DFT results

At the r²SCAN+DMFT at 600 K with a fixed double counting, paramagnetic level, As2BaPt2 (P4/nmm) (double counting: fixed, bands: r2scan, kelvin: 600) shows a band gap of the paramagnetic state from DMFT of 0.0 eV, a DMFT mass renormalization of 1.04, a DMFT Sommerfeld coefficient Cel/T per formula unit of 6.8 mJ/(mol K²), a maximum single-axis long-lived local moment of the paramagnetic phase from DMFT of 0.05 Bohr magnetons and a maximum root-mean-square z component of the instantaneous local moment in DMFT of 0.91 Bohr magnetons.
At the r²SCAN+DMFT at 600 K with J = 0.53 eV, paramagnetic level, O7Ru2Sr3 (I4/mmm) (j: 0.53, double counting: following, bands: r2scan, kelvin: 600) shows a band gap of the paramagnetic state from DMFT of 0.0 eV, a maximum single-axis long-lived local moment of the paramagnetic phase from DMFT of 1.02 Bohr magnetons and a maximum root-mean-square z component of the instantaneous local moment in DMFT of 1.74 Bohr magnetons.
At the PBEsol+DMFT at 600 K, paramagnetic level, N3TaZr (Pnma) (double counting: following, bands: pbesol, kelvin: 600) shows a band gap of the paramagnetic state from DMFT of 0.0 eV, a DMFT mass renormalization of 1.00, a DMFT Sommerfeld coefficient Cel/T per formula unit of 1.0 mJ/(mol K²), a DMFT local moment m_loc on long timescales of 0.00 Bohr magnetons and an instantaneous local moment from dynamical mean-field theory of 1.476 Bohr magnetons.
According to PBEsol+DMFT at 600 K with a fixed double counting, paramagnetic, CuGa4Mn5 (P4/mmm) (double counting: fixed, bands: pbesol, kelvin: 600) has a band gap of the paramagnetic state from DMFT of 0.0 eV, a maximum single-axis long-lived local moment of the paramagnetic phase from DMFT of 3.38 Bohr magnetons and a maximum root-mean-square z component of the instantaneous local moment in DMFT of 3.56 Bohr magnetons.
At the r²SCAN+DMFT at 600 K with a fixed double counting, paramagnetic level, LiLa12Co6 (Im-3) shows a band gap of the paramagnetic state from DMFT of 0.0 eV, a DMFT mass renormalization of 1.11, a DMFT Sommerfeld coefficient Cel/T per formula unit of 58.8 mJ/(mol K²), a maximum root-mean-square z component of the instantaneous local moment in DMFT of 1.40 Bohr magnetons and a maximum single-axis long-lived local moment of the paramagnetic phase from DMFT of 0.13 Bohr magnetons.
According to PBEsol+DMFT at 600 K with a fixed double counting, paramagnetic, PtRu3 (P-6m2) has a band gap of the paramagnetic state from DMFT of 0.0 eV, a DMFT mass renormalization of 1.12, a DMFT Sommerfeld coefficient Cel/T per formula unit of 8.3 mJ/(mol K²), an instantaneous local moment from dynamical mean-field theory of 1.589 Bohr magnetons and a DMFT local moment m_loc on long timescales of 0.10 Bohr magnetons.
According to r²SCAN+DMFT at 600 K with a fixed double counting, paramagnetic, BCoMo (Pnma) has a band gap of the paramagnetic state from DMFT of 0.0 eV, a DMFT mass renormalization of 1.22, a DMFT Sommerfeld coefficient Cel/T per formula unit of 2.0 mJ/(mol K²), an instantaneous local moment from dynamical mean-field theory of 1.722 Bohr magnetons and a DMFT local moment m_loc on long timescales of 0.07 Bohr magnetons.
At the PBEsol+DMFT at 600 K with a fixed double counting, paramagnetic level, GeMn2V (Fm-3m) shows a band gap of the paramagnetic state from DMFT of 0.0 eV, a DMFT mass renormalization of 2.22, a DMFT Sommerfeld coefficient Cel/T per formula unit of 25.7 mJ/(mol K²), a maximum root-mean-square z component of the instantaneous local moment in DMFT of 2.32 Bohr magnetons and a DMFT local moment m_loc on long timescales of 1.06 Bohr magnetons.
According to PBEsol+DMFT at 600 K with a fixed double counting, paramagnetic, B2MoTi (Amm2) has a band gap of the paramagnetic state from DMFT of 0.0 eV, a DMFT mass renormalization of 1.10, a DMFT Sommerfeld coefficient Cel/T per formula unit of 1.8 mJ/(mol K²), a maximum root-mean-square z component of the instantaneous local moment in DMFT of 1.72 Bohr magnetons and a maximum single-axis long-lived local moment of the paramagnetic phase from DMFT of 0.00 Bohr magnetons.
At the r²SCAN+DMFT at 600 K with a fixed double counting, paramagnetic level, N4Ti3Zr (Cmmm) shows a band gap of the paramagnetic state from DMFT of 0.0 eV, a DMFT mass renormalization of 1.19, a DMFT Sommerfeld coefficient Cel/T per formula unit of 9.0 mJ/(mol K²), an instantaneous local moment from dynamical mean-field theory of 1.448 Bohr magnetons and a DMFT local moment m_loc on long timescales of 0.10 Bohr magnetons.
At the PBEsol+DMFT at 600 K with a fixed double counting, paramagnetic level, A15 V3Ir (Pm-3n) shows a band gap of the paramagnetic state from DMFT of 0.0 eV, a DMFT mass renormalization of 1.21, a DMFT Sommerfeld coefficient Cel/T per formula unit of 7.8 mJ/(mol K²), a maximum root-mean-square z component of the instantaneous local moment in DMFT of 1.84 Bohr magnetons and a maximum single-axis long-lived local moment of the paramagnetic phase from DMFT of 0.15 Bohr magnetons. In experiments on it, the band gap is 0 eV (A15, a metal, no gap).
According to r²SCAN+DMFT at 600 K with a fixed double counting, paramagnetic, AlC2Cr4Ge (P-6m2) (double counting: fixed, bands: r2scan, kelvin: 600) has a band gap of the paramagnetic state from DMFT of 0.0 eV.
According to PBEsol+DMFT at 600 K with a fixed double counting, paramagnetic, AlHfMn (Amm2) has a band gap of the paramagnetic state from DMFT of 0.0 eV, a maximum root-mean-square z component of the instantaneous local moment in DMFT of 2.79 Bohr magnetons and a maximum single-axis long-lived local moment of the paramagnetic phase from DMFT of 2.17 Bohr magnetons.
According to PBEsol+DMFT at 600 K with a fixed double counting, paramagnetic, CoGe2Nd3 (Pnma) (remark: 4f levels left out; 4f moments left out) has a band gap of the paramagnetic state from DMFT of 0.0 eV, a DMFT mass renormalization of 1.14, a DMFT Sommerfeld coefficient Cel/T per formula unit of 11.6 mJ/(mol K²), an instantaneous local moment from dynamical mean-field theory of 1.484 Bohr magnetons and a DMFT local moment m_loc on long timescales of 0.23 Bohr magnetons.
According to PBEsol+DMFT at 300 K, paramagnetic, CrGeO4 (I41md) (double counting: following, kelvin: 300) has a band gap of the paramagnetic state from DMFT of 0.0 eV, a maximum single-axis long-lived local moment of the paramagnetic phase from DMFT of 2.00 Bohr magnetons and a maximum root-mean-square z component of the instantaneous local moment in DMFT of 2.36 Bohr magnetons.
At the PBEsol+DMFT at 600 K with no U on the anions, paramagnetic level, grattarolaite (Fe3O3(PO4)) (R3m) (double counting: following, bands: pbesol, kelvin: 600) shows a band gap of the paramagnetic state from DMFT of 3.4 eV, a maximum single-axis long-lived local moment of the paramagnetic phase from DMFT of 4.62 Bohr magnetons and a maximum root-mean-square z component of the instantaneous local moment in DMFT of 4.66 Bohr magnetons.